* Cd2SnSe4 (I-4): hybrid DFT (HSE06) electron effective mass m* 0.16 m_e